Simulation summary

| formula | space group | method | remark | result |
|---|---|---|---|---|
| (201)-oriented tetragonal Al<sub>4</sub>NiFe<sub>3</sub> surface | P4/mmm | r²SCAN | - | surface energy γ 1.93 J/m² |
| MgSiAs2 | Pna21 | derived from a search for surface states (r2SCAN) | may differ on a face or cut of like energy | surface band gap as a percentage of the bulk gap at the semi-local level 80 % |
| trigonal Se<sub>2</sub>S<sub>7</sub> | P3<sub>1</sub> | r2SCAN+rVV10 | - | E<sub>form</sub> 0.04 eV per atom |
| trigonal Sc<sub>35</sub>GeN<sub>32</sub> | P3m1 | r²SCAN | the magnetic order is undecided | total magnetic moment per atom 0.01 μB per atom |